Simulation summary

[OFR2] Sc3Mn2Pd [P4/mmm], on the lattice of Ti3Mn2Pd: DOS near E_F (about ±0.2 eV) = 0.903 states/eV per atom, spin polarisation near the Fermi level = -71.34 %, maximum spin magnetic moment on a single atom = 1.444 μ_B